DFT results

Ag2SiSeTe2 in Cmc21
functional: r2SCAN
V/N: 28.4 A^3/atom

Cr2MnO8 in P-3, atomically thin sheet, 1-layer-thick film
functional: rVV10
maximum local spin moment: 2.357 μ_B